Simulation summary

At the HSE06+D3(BJ) level, SrThBr6 in C2/m (on the lattice of CaThBr6) (remark: without LO-TO splitting) shows a highest optical phonon frequency at Γ of 208 cm-1.

According to DFT (PBEsol), orthorhombic Mg2CaTe3 in Immm (remark: without LO-TO splitting) has a highest optical phonon frequency at Γ of 209 cm-1.

At the DFT (r2SCAN) level, rhombohedral VCu3Se3Te in R3m (remark: without LO-TO splitting) shows a highest optical phonon frequency at Γ of 346 cm-1.

At the DFT-LDA level, cubic AlNb3C in Pm-3m (remark: without LO-TO splitting) shows a highest optical phonon frequency at Γ of 709 cm-1.

According to hybrid DFT (HSE06), orthorhombic AlCuPtRh in Pmmm (remark: without LO-TO splitting) has a highest optical phonon frequency at Γ of 278 cm-1.

At the DFT (r2SCAN) level, MgCd3S3Se in P3m1 (at 1 GPa) (remark: without LO-TO splitting) shows a highest optical phonon frequency at Γ of 328 cm-1.

According to DFT (r2SCAN), monoclinic Ga2CdSe2Te2 in C2 (same cell size and shape as MgGa2Se2Te2) (remark: without LO-TO splitting) has a highest optical phonon frequency at Γ of 237 cm-1.

According to DFT (PBEsol), monoclinic In2TlCsI4 in P2/m (under uniaxial strain of -1% in the [010] direction) (remark: without LO-TO splitting) has a highest optical phonon frequency at Γ of 82 cm-1.

At the DFT (r2SCAN) level, rhombohedral KBr2 in R-3m (remark: without LO-TO splitting) shows a highest optical phonon frequency at Γ of 225 cm-1.

At the rev-vdW-DF2 level, rhombohedral AlGaO3 in R3m (under 1 GPa) (remark: without LO-TO splitting) shows a highest optical phonon frequency at Γ of 748 cm-1.

According to r2SCAN+D3(BJ), trigonal ordered ZrS0.25Se1.75 in P3m1 (remark: without LO-TO splitting) has a highest optical phonon frequency at Γ of 316 cm-1.

At the hybrid DFT (HSE06) level, rhombohedral BiScSr2O6 in R-3 (same cell size and shape as Ba2ScBiO6) (remark: without LO-TO splitting) shows a highest optical phonon frequency at Γ of 671 cm-1.